DFT results

According to DFT-LDA, ScPb in Cmcm has a DOS within ~0.2 eV of E_F of 0.627 states/eV per atom and a ⟨v_F⟩ of 4.126 10⁵ m/s.
According to r2SCAN meta-GGA, Mo2GeN in P63/mmc has a DOS within ~0.2 eV of E_F of 1.063 states/eV per atom.
At the r2SCAN+SOC level, NbTa4 in I4/mmm (keeping the NbW4 lattice) shows a DOS within ~0.2 eV of E_F of 1.179 states/eV per atom.
According to r2SCAN-L, Sc4PAs3 in Cmmm (ε = +3% along [010], all other strain components zero) has a DOS within ~0.2 eV of E_F of 0.109 states/eV per atom.
At the DFT-LDA level, BaSrMgIn in F-43m shows a DOS within ~0.2 eV of E_F of 0.906 states/eV per atom and a ⟨v_F⟩ of 3.590 10⁵ m/s.
According to rSCAN, NbW in Fd-3m has a DOS within ~0.2 eV of E_F of 0.646 states/eV per atom and a ⟨v_F⟩ of 7.343 10⁵ m/s.
According to WC, Hf4AgC2S in P-6m2 has a DOS within ~0.2 eV of E_F of 0.503 states/eV per atom.
According to HISS, WMoRh2 in Pmmm has a DOS within ~0.2 eV of E_F of 0.357 states/eV per atom, a Hill-averaged shear modulus G_H of 184.6 GPa, a Young's modulus (Voigt–Reuss–Hill average) of 467.8 GPa, a Voigt-Reuss-Hill Poisson ratio ν_VRH of 0.267, a v_L (polycrystal) of 6.402 km s⁻¹ and a S-wave velocity of the polycrystalline material of 3.608 km s⁻¹.